First-principles data

crystal  space group  system  theory  remark  result
In2Ga2AsSb3  Imm2  0.5 GPa  TPSS  -  DOS within ~0.2 eV of E_F 0.475 states/eV per atom
TaWS2Se2  C2/m  -  PBE+D3(BJ)  -  DOS within ~0.2 eV of E_F 0.491 states/eV per atom
InAlPSb  R3m  +2% biaxial strain in the (0001) plane  DFT-LDA  -  DOS within ~0.2 eV of E_F 0.055 states/eV per atom; strain energy 7.199 meV/atom; mean in-plane normal stress in the tension-positive convention 2.171 GPa
Ag6ZnTl  P4/mmm  -  GGA-PBE  doubtful: the k-mesh, or the interpolation on it, may be too coarse  DOS within ~0.2 eV of E_F 0.292 states/eV per atom